Calculated properties

Within scalar-relativistic r²SCAN, a two-atom system of uncharged Fe and Ag in free space (lowest electronic state found, unrestricted calculation) is found to have a 2M_S at R = 1.4 Å of 3, a 2M_S at R = 1.5 Å of 5, a 2M_S at R = 1.6 Å of 5 and a 2M_S at R = 1.8 Å of 5. Within scalar-relativistic ωB97M-V, a two-atom system of uncharged Y and Ta in free space (lowest electronic state found, unrestricted calculation) (remark: unlike r2SCAN's) is found to have a 2M_S at R = 0.9 Å of 0.00, a 2M_S at R = 1.4 Å of 2, a 2M_S at R = 1.5 Å of 2, a 2M_S at R = 1.6 Å of 2 and a 2M_S at R = 1.8 Å of 2. a two-atom system of uncharged Nb and Cs in free space (lowest electronic state found, unrestricted calculation) was studied in scalar-relativistic LDA (remark: unlike r2SCAN's), where its 2M_S at R = 1 Å equals 0.00 and its 2M_S at R = 2.2 Å equals 4. a two-atom system of uncharged Mg and Cd in free space (lowest electronic state found, unrestricted calculation) was studied in scalar-relativistic r²SCAN, where its 2M_S at R = 1.2 Å equals 2, its 2M_S at R = 1.3 Å equals 2, its 2M_S at R = 1.4 Å equals 2, its 2M_S at R = 1.5 Å equals 2, its 2M_S at R = 1.6 Å equals 2 and its 2M_S at R = 1.8 Å equals 0.00. Within scalar-relativistic Hartree-Fock, a two-atom system of uncharged La and Tl in free space (lowest electronic state found, unrestricted calculation) (remark: unlike r2SCAN's) is found to have a 2M_S at R = 0.7 Å of 6, a 2M_S at R = 0.8 Å of 4, a 2M_S at R = 1 Å of 2, a 2M_S at R = 2 Å of 2, a 2M_S at R = 2.2 Å of 2 and a 2M_S at R = 2.4 Å of 4. Within scalar-relativistic r²SCAN, a two-atom system of uncharged S and Cu in free space (lowest electronic state found, unrestricted calculation) is found to have a 2M_S at R = 1.8 Å of 1. Within scalar-relativistic LDA, a two-atom system of uncharged Se and W in free space (lowest electronic state found, unrestricted calculation) (remark: unlike r2SCAN's) is found to have a 2M_S at R = 2 Å of 2 and a 2M_S at R = 2.2 Å of 2. a two-atom system of uncharged P and Rb in free space (lowest electronic state found, unrestricted calculation) was studied in scalar-relativistic r²SCAN, where its 2M_S at R = 1.8 Å equals 0.00, its 2M_S at R = 2 Å equals 0.00, its 2M_S at R = 2.2 Å equals 2, its 2M_S at R = 2.4 Å equals 2 and its 2M_S at R = 2.6 Å equals 2. an isolated pair of neutral Ne and Ru atoms (lowest electronic state found, spin-unrestricted) was studied in scalar-relativistic ωB97M-V (remark: unlike r2SCAN's), where its 2M_S at R = 1.8 Å equals 2. an isolated pair of neutral Ca and Br atoms (lowest electronic state found, spin-unrestricted) was studied in scalar-relativistic Hartree-Fock (remark: unlike r2SCAN's), where its 2M_S at R = 0.9 Å equals 3 and its 2M_S at R = 1.2 Å equals 3. Within scalar-relativistic r²SCAN, a two-atom system of uncharged Ti and Ge in free space (lowest electronic state found, unrestricted calculation) is found to have a 2M_S at R = 0.3 Å of 0.00, a 2M_S at R = 0.35 Å of 0.00, a 2M_S at R = 0.4 Å of 0.00, a 2M_S at R = 0.45 Å of 2, a 2M_S at R = 0.5 Å of 2 and a 2M_S at R = 0.6 Å of 2. Within scalar-relativistic LDA, an isolated pair of neutral P and Fe atoms (lowest electronic state found, spin-unrestricted) (remark: unlike r2SCAN's) is found to have a 2M_S at R = 1.2 Å of 1, a 2M_S at R = 1.8 Å of 1 and a 2M_S at R = 2 Å of 3. an isolated pair of neutral Ar and Cs atoms (lowest electronic state found, spin-unrestricted) was studied in scalar-relativistic r²SCAN, where its 2M_S at R = 1.3 Å equals 1, its 2M_S at R = 1.4 Å equals 1, its 2M_S at R = 1.5 Å equals 1, its 2M_S at R = 1.6 Å equals 1, its 2M_S at R = 1.8 Å equals 1 and its 2M_S at R = 2 Å equals 1. Within scalar-relativistic r²SCAN, an isolated pair of neutral B and Cr atoms (lowest electronic state found, spin-unrestricted) is found to have a 2M_S at R = 0.8 Å of 3, a 2M_S at R = 0.9 Å of 3, a 2M_S at R = 1 Å of 3, a 2M_S at R = 1.1 Å of 3, a 2M_S at R = 1.2 Å of 3 and a 2M_S at R = 1.3 Å of 3. Within scalar-relativistic r²SCAN, a two-atom system of uncharged B and O in free space (lowest electronic state found, unrestricted calculation) is found to have a 2M_S at R = 0.05 Å of 1, a 2M_S at R = 0.07 Å of 1, a 2M_S at R = 0.1 Å of 1, a 2M_S at R = 0.125 Å of 1, a 2M_S at R = 0.15 Å of 1 and a 2M_S at R = 0.2 Å of 1. a two-atom system of uncharged Be and Mg in free space (lowest electronic state found, unrestricted calculation) was studied in scalar-relativistic r²SCAN (remark: spin-contaminated, so the true ground state's may differ), where its 2M_S at R = 0.3 Å equals 2, its 2M_S at R = 2.2 Å equals 0.00, its 2M_S at R = 2.4 Å equals 0.00 and its 2M_S at R = 2.6 Å equals 0.00.